At the PBEsol+D3(BJ) level, MgHg₂BeZn₂S₆ (Cm) (remark: doubtful: it includes the strain energy of another functional's geometry) shows a ΔEf of -0.76 eV/atom.